First-principles data

Q: What does DFT (PBEsol) give for LiLu<sub>2</sub>NbO<sub>6</sub> [R3]?
A: The incompressibility is 72 GPa.

Task: estimate the DFT (PBEsol) result for ordered Ta<sub>0.5</sub>Nb<sub>0.5</sub>W<sub>2</sub> [P-3m1].
Answer: incompressibility 279 GPa

Q: What does MACE-MPA-0 (machine-learned potential) give for WMoRuNi [Pmm2]?
A: The incompressibility is 267 GPa.

Q: What does PET-MAD-S 1.6 (machine-learned potential) give for TaNb<sub>6</sub>Pd [I4/mmm]?
A: The incompressibility is 143 GPa.

Q: What does SevenNet-0 (machine-learned potential) give for Sc<sub>4</sub>ZrN<sub>4</sub> [I4/m]?
A: The incompressibility is 179 GPa.

Q: What does DFT (PBEsol) give for LaAu<sub>2</sub>Sn<sub>2</sub> [P2<sub>1</sub>/m]?
A: The incompressibility is 90 GPa.

Q: What does LC-ωPBE give for CdBeZn<sub>2</sub>S<sub>4</sub> [P3m1]?
A: The incompressibility is 84 GPa.

Q: What does PET-OMAD-S (machine-learned potential) give for W<sub>4</sub>Rh [I4/m]?
A: The incompressibility is 296 GPa.

Task: estimate the rVV10 result for BaO<sub>4</sub>Br<sub>2</sub> [Ccce].
Answer: incompressibility 29 GPa

Task: estimate the DFT (PBEsol) result for ScHOSe [P2<sub>1</sub>/m].
Answer: incompressibility 77 GPa

Q: What does PET-OMat-S+D3(BJ) (machine-learned potential) give for AgAlSnTe4 [I-4]?
A: The incompressibility is 29 GPa.

Q: What does DFT (PBEsol) give for HfNiCuIn [F-43m]?
A: The incompressibility is 152 GPa.